{"compound": "Zn3CdSe2Te2", "space_group": "Pm", "method": "hybrid DFT (HSE06)", "ΔE_f [eV per atom]": -0.7}
{"compound": "AlK2H5", "space_group": "P4/mmm", "method": "RPA@r2SCAN", "ΔE_f [eV per atom]": -0.3}
{"compound": "TaVSi", "space_group": "Imma", "method": "LAK", "ΔE_f [eV per atom]": -0.5}
{"compound": "InAl4CuO8", "space_group": "R3m", "method": "DFT (r2SCAN)", "ΔE_f [eV per atom]": -2.6}
{"compound": "Rh2RuSc3", "space_group": "P-3m1", "method": "PET-OMAD-S (machine-learned potential)", "ΔE_f [eV per atom]": -0.9}
{"compound": "γ-magnesium silver antimonide", "method": "WC", "remark": "doubtful: it includes the strain energy of another functional's geometry", "ΔE_f [eV per atom]": -0.3}
{"compound": "Cd3MgRb2Cs2P4", "space_group": "Fmm2", "method": "DFT (PBEsol)", "ΔE_f [eV per atom]": -0.4}
{"compound": "Sn2GeSi", "space_group": "P3m1", "method": "hybrid DFT (HSE06)", "remark": "doubtful: it includes the strain energy of another functional's geometry", "ΔE_f [eV per atom]": 0.2}
{"compound": "Tl2SeI4", "space_group": "I4/mmm", "method": "DFT (r2SCAN)", "ΔE_f [eV per atom]": -0.5}
{"compound": "Rb2MnCl5Br", "space_group": "I4mm", "method": "SevenNet-l3i5 (machine-learned potential)", "ΔE_f [eV per atom]": -1.4}
{"compound": "GaRe", "space_group": "P213", "method": "DFT (PBEsol)", "ΔE_f [eV per atom]": 0.1}
{"compound": "VMo2HfC4", "space_group": "P4/mmm", "method": "DFT (r2SCAN)", "ΔE_f [eV per atom]": -0.3}
{"compound": "HfV3Ru4", "space_group": "P4/mmm", "method": "MACE-MPA-0 (machine-learned potential)", "ΔE_f [eV per atom]": -0.3}
{"compound": "Nb4Ta2AsP5", "space_group": "Cm", "method": "AM05", "remark": "doubtful: it includes the strain energy of another functional's geometry", "ΔE_f [eV per atom]": -1.0}
{"compound": "ZnCu2SiS2Se2", "space_group": "C2", "method": "MACE-MPA-0 (machine-learned potential)", "ΔE_f [eV per atom]": -0.5}
{"compound": "CdSrO2", "space_group": "P4/mmm", "method": "DFT (PBEsol)", "ΔE_f [eV per atom]": -1.9}
{"compound": "PtErP", "space_group": "F-43m", "method": "DFT (r2SCAN)", "remark": "doubtful: the run may have ended in a false, metastable or unconverged electronic or spin state", "ΔE_f [eV per atom]": -0.9}
{"compound": "Ta2Ti2SeS", "space_group": "Imma", "method": "BEEF-vdW", "ΔE_f [eV per atom]": -0.8}
{"compound": "Sn2Ge3", "space_group": "R3m", "method": "PET-OMAD-S (machine-learned potential)", "ΔE_f [eV per atom]": 0.0}
{"compound": "Al2Ga3TlN6", "space_group": "P3m1", "method": "r2SCAN+rVV10", "remark": "doubtful: it includes the strain energy of another functional's geometry", "ΔE_f [eV per atom]": -0.7}
{"compound": "ZrSnPtS6", "space_group": "P3m1", "method": "r2SCAN-L", "remark": "doubtful: it includes the strain energy of another functional's geometry", "ΔE_f [eV per atom]": -0.9}
{"compound": "RhSrGe3", "space_group": "I4mm", "method": "hybrid DFT (HSE06)", "ΔE_f [eV per atom]": -0.6}
{"compound": "NbW3Si8", "space_group": "P4/mmm", "method": "DFT (r2SCAN)", "ΔE_f [eV per atom]": -0.3}
{"compound": "VTaC", "space_group": "Cm", "method": "DFT (PBEsol)", "ΔE_f [eV per atom]": -0.5}
{"compound": "SrCu2P", "space_group": "I-4m2", "method": "DFT (LDA)", "remark": "doubtful: it includes the strain energy of another functional's geometry", "ΔE_f [eV per atom]": -0.4}
{"compound": "orthorhombic SiS2", "space_group": "Ibam", "method": "r2SCAN+D4", "ΔE_f [eV per atom]": -0.8, "experimental value": "formation enthalpy -250.6 kJ/mol (298 K)"}
{"compound": "AgPtMo5Nb", "space_group": "Pmm2", "method": "hybrid DFT (HSE06)", "remark": "doubtful: it includes the strain energy of another functional's geometry", "ΔE_f [eV per atom]": 0.2}
{"compound": "ScRbGeBr3Cl3", "space_group": "P1", "method": "DFT (PBEsol)", "ΔE_f [eV per atom]": -1.6}
{"compound": "Al3TaNi2", "space_group": "Cmmm", "method": "PET-OMat-S (machine-learned potential)", "ΔE_f [eV per atom]": -0.4}
{"compound": "IrCaKH6", "space_group": "F-43m", "method": "RPA@r2SCAN", "ΔE_f [eV per atom]": -0.5}
{"compound": "RhLiAg2H6", "space_group": "P-3m1", "method": "DFT (LDA)", "ΔE_f [eV per atom]": -0.2}
{"compound": "Fe2Cu3", "space_group": "I4/mmm", "method": "DFT (PBEsol)", "ΔE_f [eV per atom]": 0.1}